Simulation summary

1. ordered GeSe0.25Te0.75 (P2/c, no. 13), (1 1 0) surface, 10.4 Å film: HSE06 (remark: doubtful: the cells may differ in a second way, such as a distortion that only some of them made, so their differences needn't come from the stated change) VBM depth below vacuum 4.7 eV